Computed values

| compound | system | method | remark | ²⁹Si principal hyperfine coupling constant (smallest in magnitude) [MHz] | ²⁹Si hyperfine parameter A_2 (principal values ordered by magnitude) [MHz] | largest-magnitude principal component of A(²⁹Si) [MHz] |
|---|---|---|---|---|---|---|
| Si-I | C_Si–F_i complex, charge 0, spin 1/2, about Cs symmetry, nucleus: Si with 4 Si at 2.33 to 2.39 Å, 2.39 Å from the atom with the most spin, mean of 2 alike | HSE06 | this charge is never the stable one; probably depends on the cell's size; the isotropic part lacks core polarization | -50.3 | -51.6 | -58.6 |